Computed values

a-Al2O3 on a-InGaZnO4, O vacancy with added 2 H (charge +4; 1.9 Å into the amorphous InGaZnO4 from the interface; nearest its centre are Ga at 1.2 Å, O at 1.3 Å and H at 1.5 Å) in a stack
functional: PBEsol on HSE06 geometries
remark: atoms' shifts narrowly missed their lab check; one small model of the interface; includes a wider rearrangement of the stack; atoms move off their sites; the passivant doesn't stay bonded at the defect
initial-state Ga 2p binding energy shift due to the defect, for a single atom 1.2 Å from the defect centre: 1.81 eV
initial-state O 1s binding energy shift due to the defect, for a single atom 1.3 Å from the defect centre: 2.37 eV
initial-state O 1s binding energy shift due to the defect, for a single atom 2.1 Å from the defect centre: 2.42 eV
initial-state O 1s binding energy shift due to the defect, for a single atom 2.5 Å from the defect centre: 0.93 eV
initial-state O 1s binding energy shift due to the defect, for a single atom 2.8 Å from the defect centre: 0.71 eV
initial-state Zn 2p binding energy shift due to the defect, for a single atom 3.1 Å from the defect centre: 0.63 eV